Q: What does PET-OMat-S+D3(BJ) (machine-learned potential) give for Li3NbO4 (lithium niobium oxide) [I4/mmm] ((110) biaxial strain, ε = +1.5%)?
A: The energy relative to the unstrained cell is 3.100 meV/atom and the mean in-plane stress, positive in tension is 3.765 GPa.